With HSE06+D3, we obtain for Bi₅SbS₄Te₅ (space group P3m1, trigonal) ((0001) in-plane biaxial strain of +2%) a strain perpendicular to the (0001) plane of -2.134 %.
With r²SCAN, we obtain for V₇Cr₆ (space group R3̄m, rhombohedral) ((0001) in-plane biaxial strain of +3%) a strain perpendicular to the (0001) plane of -3.200 %.
Calculations on Zr₃SSe₃Te₂ (space group P3m1, trigonal) ((0001) in-plane biaxial strain of -2.4%) with r2SCAN+D3(BJ) yield a strain perpendicular to the (0001) plane of 1.128 %.
Calculations on Ag₇Cu (space group R3̄m, rhombohedral) ((0001) in-plane biaxial strain of -3%) with r²SCAN yield a strain perpendicular to the (0001) plane of 2.753 %.
With r²SCAN, we obtain for TiCo2IrSi5 (space group P3m1) (-0.5% biaxial strain in the (0001) plane) a strain perpendicular to the (0001) plane of 0.556 %.
With r²SCAN, we obtain for Sc₂TiO (space group P6₃/mmc, hexagonal) ((0001) in-plane biaxial strain of +2%) a strain perpendicular to the (0001) plane of -0.777 %.
Calculations on La₂Cu₂PbSn (space group P6̄m2, hexagonal) ((0001) in-plane biaxial strain of -0.8%) with r²SCAN yield a strain perpendicular to the (0001) plane of 0.882 %.
With GGA-PBEsol, we obtain for Ni₂Cu₄Al (space group R3m, rhombohedral) ((0001) in-plane biaxial strain of -2.4%) a strain perpendicular to the (0001) plane of 1.550 %.
Calculations on HfPt₂S₂Se₄ (space group P3m1, trigonal) ((0001) in-plane biaxial strain of -0.8%) with HSE06+D3 yield a strain perpendicular to the (0001) plane of 1.141 %.
With r²SCAN, we obtain for Ti₂SiMoC₄ (space group P3m1, trigonal) ((0001) in-plane biaxial strain of -1%) a strain perpendicular to the (0001) plane of 0.800 %.
Calculations on Ga₂AlN₃ (space group P3m1, trigonal) ((0001) in-plane biaxial strain of +1%) with HSE yield a strain perpendicular to the (0001) plane of -0.523 %.
Calculations on Hf₂VS₆ (space group R3̄, rhombohedral) ((0001) in-plane biaxial strain of -1.5%) with rev-vdW-DF2 yield a strain perpendicular to the (0001) plane of 0.760 %.
With r2SCAN+rVV10, we obtain for HfPt₂Se₅Te (space group P3m1, trigonal) ((0001) in-plane biaxial strain of +1.5%) a strain perpendicular to the (0001) plane of -2.209 %.
With GGA-PBEsol, we obtain for FeCo₂Ni₂ (space group R3m, rhombohedral) ((0001) in-plane biaxial strain of +0.75%) a strain perpendicular to the (0001) plane of -0.381 %.
With r²SCAN, we obtain for AgInSeTe (space group R3m, rhombohedral) ((0001) in-plane biaxial strain of -1.2%) a strain perpendicular to the (0001) plane of 1.222 %.
Calculations on VGe₂ (space group P6₂22, hexagonal) ((0001) in-plane biaxial strain of -1%) with r²SCAN yield a strain perpendicular to the (0001) plane of 0.372 %.
With r²SCAN, we obtain for GeSi12C (space group R3m) (+1.5% biaxial strain in the (0001) plane) a strain perpendicular to the (0001) plane of -0.581 %.
Calculations on Al₆BAs₇ (space group R3m, rhombohedral) ((0001) in-plane biaxial strain of +0.75%) with HSE yield a strain perpendicular to the (0001) plane of -0.352 %.
Calculations on Ir₃Si₂ (space group P3̄m1, trigonal) ((0001) in-plane biaxial strain of -1%) with r²SCAN yield a strain perpendicular to the (0001) plane of 1.455 %.
Calculations on Ag₃Ru₄ (space group R3̄m, rhombohedral) ((0001) in-plane biaxial strain of +1%) with r²SCAN yield a strain perpendicular to the (0001) plane of -0.656 %.
With r²SCAN, we obtain for ζ′-Au₅Sn ((0001) in-plane biaxial strain of +3%) a strain perpendicular to the (0001) plane of -3.675 %.
Calculations on HfZrSe₂Te₂ (space group P3̄m1, trigonal) ((0001) in-plane biaxial strain of -1%) with r2SCAN+D3(BJ) yield a strain perpendicular to the (0001) plane of 0.582 %.
Calculations on GaAl₆Sb₄As₃ (space group R3m, rhombohedral) ((0001) in-plane biaxial strain of +3%) with HSE yield a strain perpendicular to the (0001) plane of -1.240 %.
With r²SCAN, we obtain for PdAu₃Sn₆ (space group P3m1, trigonal) ((0001) in-plane biaxial strain of -1.6%) a strain perpendicular to the (0001) plane of 1.794 %.